Computed values

- pristine W(110), reaction Ru(EtCp)2 → C14H17Ru* + H* (by C-H scission; Ru(EtCp)2 = bis(ethylcyclopentadienyl)ruthenium) at a full inhibitor layer of aniline (bound by aniline → C6H6N* + ½ H2; 2.7 per nm²), 1.48 nm² supercell: rev-vdW-DF2//r2SCAN+rVV10 (remark: not checked against measurements; the inhibitors move aside, over an unknown barrier) transition-state energy relative to the separated reactants 0.75 eV, activation barrier from the adsorbed state 1.62 eV, inhibitor-induced shift in transition-state energy (inhibited minus uninhibited surface, each at its best site) 4.21 eV, ΔE_r for forming the adsorbed products from the non-interacting reactants -0.21 eV
- amorphous HfO₂ surface bearing 6.7 OH groups per nm², reaction [C5H13O2Si]* + MoCl5 → Cl* + [C5H13O2Si]MoCl4* at a full inhibitor layer of trimethoxy(propyl)silane (bound by Si(nPr)(OMe)3 + H* → SiC5H13O2* + CH4O; 2.5 per nm²), 1.19 nm² supercell: HSE06-D3(BJ)//r2SCAN+rVV10 (remark: not checked against measurements; its electronic state is in doubt; one patch of a glass that a learned potential made) ΔE_r for forming the adsorbed products from the non-interacting reactants 0.27 eV
- bare TiN(100) slab, reaction [C6H5N]H* + ZnEt2 → [C6H5N]ZnEt* + C2H6 (ZnEt2 = diethylzinc) at a full inhibitor layer of aniline (bound by aniline → C6H6N* + ½ H2; 4.5 per nm²), less one molecule per cell,, 1.78 nm² supercell: r2SCAN+rVV10 (remark: not checked against measurements) transition-state energy relative to the separated reactants 0.69 eV, ΔE, separated reactants → separated products -1.46 eV
- pristine Cu(110), MoCl5 adsorbed on a full inhibitor layer of aniline (bound by aniline → C6H6N* + ½ H2; 3.7 per nm²), 1.08 nm² supercell: r2SCAN+rVV10 (remark: not checked against measurements; it binds more strongly between the inhibitors; the adsorbed precursor is ionized, so this holds only at about one per cell) molecular E_ads, negative for exothermic adsorption -1.56 eV
- pristine Ru(0001), tricarbonyl(trimethylenemethane)ruthenium adsorbed on a full inhibitor layer of 1-hexene (bound by BuCHCH2 → C6H11* + ½ H2; 4.4 per nm²), 1.57 nm² supercell: r2SCAN+rVV10 (remark: not checked against measurements) molecular E_ads, negative for exothermic adsorption -0.55 eV
- hydroxylated α-cristobalite SiO₂(101) (4.9 single silanols/nm²), reaction O-H* + Hf(MeCp)2Me(OMe) → O-Hf(MeCp)2Me* + MeOH (Hf(MeCp)2Me(OMe) = methoxo(methyl)bis(methylcyclopentadienyl)hafnium), in-plane cell area 1.63 nm², pressure of the gas 10 Pa: transition-state theory on r2SCAN+rVV10 (remark: this method missed its lab check on sticking probabilities) k_B T² d ln k/dT for the reaction from the adsorbed state at 250 °C 0.28 eV, log₁₀ of the Arrhenius prefactor for the surface reaction starting from the adsorbed state, in s⁻¹, at 250 °C 10.8, log10 of the rate constant from the adsorbed state in s⁻¹ at 250 °C 8.2, log10 of the rate constant of the reverse reaction in s⁻¹ at 250 °C 4.6, lg of the reactive collision probability at the surface at 250 °C -1.5